{"compound": "substitutional Cu at a Si site of the coincidence interface joining Si-terminated NiSi2(111) to N-terminated TiN(111)", "system": "solute in place of Si, 3.2 Å away from the interface plane, areal density one solute per 0.88 nm², 7:12 cell matching, rotation angle 10.9°, TiN in-plane strains of -2.8% and -2.8%", "method": "r²SCAN", "remark": "not checked against measurements; an idealized interface, with no sites tried inside the TiN", "segregation energy relative to a substitutional site in bulk NiSi2 (negative = favorable segregation) [eV]": 1.05}